Simulation summary

At the DFT-HSE06 level, fluorine substituting for oxygen in amorphous InGaZnO4 (at an O site originally bonded to In at 2.05 Å, In at 2.06 Å, In at 2.12 Å) (remark: a learned potential made the glass; not checked against measurements; one site in one model) shows an O vacancy filling energy relative to ½F2 (q = 0 empty, q = +1 filled, EF at the CBM, negative if exothermic) of -3.99 eV and an O vacancy filling energy relative to ½F2 (q = +2 empty, q = +1 filled, EF at the CBM, negative if exothermic) of -3.87 eV.